ZnO in the NaCl (B1) structure containing 16.7% manganese on the metal sites (stress-free, one quasi-random Zn40Mn8O48 cell) was studied in DFT (PBEsol) (remark: the same calculation in r2SCAN+rVV10 missed its lab check; a structure has almost no gap, so the k-mesh may be too coarse), where its ΔE vs. wurtzite (B4) equals 192.6 meV per formula unit.

Within DFT (PBEsol), zb-AlN:Be,Zr with Be on 4.17% and Zr on 4.17% of cation sites (stress-free, one quasi-random Al44Be2Zr2N48 cell) (remark: not checked against measurements) is found to have a ΔE vs. wurtzite (B4) of 58.3 meV per formula unit.

layered hexagonal Al0.75Sc0.25N alloyed with Mg and Hf (8.33% and 8.33% of the cation sublattice, respectively), flat layers imposed (stress-free, one quasi-random Al28Sc12Hf4Mg4N48 cell) was studied in DFT (LDA) (remark: not checked against measurements), where its ΔE vs. wurtzite (B4) equals 8.1 meV per formula unit.

zb-GaN:Sr,Ti with Sr on 4.17% and Ti on 4.17% of cation sites (stress-free, one quasi-random Ga44Sr2Ti2N48 cell) was studied in DFT (PBEsol) (remark: not checked against measurements), where its ΔE vs. wurtzite (B4) equals 31.6 meV per formula unit.